DFT results

melt-quenched amorphous Ge₂₂As₃₂Te₁₆Se₃₀ (at.%) | r2SCAN with HSE06's shift (remark: a learned potential made the glass; this method failed a lab check: Tauc gap, between like materials) | calculated Tauc gap: 1.102 eV
melt-quenched amorphous Hf₀.₄₉Al₀.₂₉Zr₀.₂₂O₀.₈₃₃N₀.₆₈₁ | r2SCAN with HSE06's shift (remark: a learned potential made the glass) | calculated Tauc gap: 3.368 eV | refractive index at 633 nm: 2.353
melt-quenched amorphous (SiO₂)₀.₇₄₃(P₂O₅)₀.₀₈₆(CaO)₀.₁₁₄(Y₂O₃)₀.₀₅₇ | r2SCAN with HSE06's shift (remark: a learned potential made the glass) | calculated Tauc gap: 6.939 eV | refractive index at 633 nm: 1.542
melt-quenched amorphous (TiO₂)₀.₇₁₈(Ta₂O₅)₀.₁₆(Bi₂O₃)₀.₁₂₂ | r2SCAN with HSE06's shift (remark: a learned potential made the glass) | calculated Tauc gap: 4.029 eV | refractive index at 633 nm: 2.301